Computed values

Crystal & Symmetry & System & Functional & Remark & Substitution energy E$_{sub}$ [eV] \\
\hline
Hf1 N1 Ta2 & P4/nmm & molybdenum at the hafnium position, 1 out of 8 & r2SCAN+SOC & doubtful: it includes the strain energy of another functional's geometry & 2.5 \\
B2 Ba1 O7 Sb2 & R32 & arsenic at the antimony position, 1 out of 8 & MACE-MPA-0+D3(BJ) (machine-learned potential) & - & 0.2 \\
As3 P1 Si2 Zn2 & C2 & tellurium at the phosphorus position, 1 out of 4 & PET-MAD-S 1.6 (machine-learned potential) & - & 0.9 \\
LaZn2Al2 & I4/mmm & Hg substituting for Al, 1 in 10 & PBEsol & - & 0.3 \\
Ti2Mo4Si5 & C2/c & Al substituting for Si (next to 6 Mo, 3 Si and 1 Ti), 1 in 20 & BEEF-vdW & doubtful: it includes the strain energy of another functional's geometry & 0.4 \\
Cu1 Fe1 Pt6 & P4/mmm & zinc at the copper position, 1 out of 4 & SevenNet-0 (machine-learned potential) & - & -0.8 \\
A15 Mo$_3$Sn & Pm-3n & zirconium at the molybdenum position, 1 out of 24 & r2SCAN+SOC & - & -0.8 \\
C7 Ge1 Si7 Sn1 & P3m1 & gallium at the silicon position (site 4 of 7), 1 out of 21 & r2SCAN+D3(BJ) & - & -0.9 \\
Ga2AlN3 & Pm & Hg substituting for Al (site 2 of 2), 1 in 8 & MACE-MPA-0 (machine-learned potential) & - & 6.4 \\
Ag6 Sb1 Sn1 & P4/mmm & gallium at the tin position, 1 out of 4 & r2SCAN+SOC & doubtful: it includes the strain energy of another functional's geometry & 0.0 \\
Al2 C1 Fe2 La2 & C2/m & potassium at the lanthanum position, 1 out of 8 & HSE06 & - & 3.4 \\
Ba1 Cu1 F1 Se1 & P4/nmm & chlorine at the fluorine position, 1 out of 8 & PBEsol & - & 2.9 \\